Within SevenNet-0 (machine-learned potential), CaFe₇O₁₂ (space group Im3̄) (remark: not the ground state; without LO-TO splitting) is found to have a highest optical phonon frequency at Γ of 522 cm⁻¹.
Pt3Ni4Sn (space group C2/m) was studied in PBEsol, where its DOS within ~0.2 eV of E_F equals 1.376 states/eV per atom.
Within r²SCAN0, CdO (space group P6₃mc) (at 8 GPa) is found to have a theoretical minimum direct energy gap of 1.880 eV. In experiments on CdO (cubic, Fm-3m) at ambient pressure, the smallest direct gap is 2.27 eV.
Within LDA (VWN), MgTiHgGa (space group Pmmm) is found to have a DOS within ~0.2 eV of E_F of 0.474 states/eV per atom and an average Fermi velocity of 4.232 10⁵ m/s.
Within rSCAN, langasite-type Ca₃Ga₃Si₂TaO₁₄ is found to have a theoretical minimum direct energy gap of 4.811 eV.
Within PET-OMat-S (machine-learned potential), Sr₂Cu₂SnSe₅ (space group C2/m) is found to have an arithmetic mean of the Voigt and Reuss shear moduli of 16.26 GPa, a polycrystalline Young's modulus (Hill) of 43.80 GPa, a Poisson's ratio (Voigt–Reuss–Hill average) of 0.347, a longitudinal sound velocity v_l (polycrystalline) of 3.521 km s⁻¹, a v_t (polycrystal) of 1.706 km s⁻¹ and a Debye temperature from elastic constants of 197.2 K.
TePCl (space group P3m1) (on the lattice of TeAsCl) was studied in r²SCAN-L, where its theoretical energy gap equals 1.01 eV.
Within PBEsol, La2Mo2C3 (space group C2/m) is found to have a volume of 16.0 Å³/atom.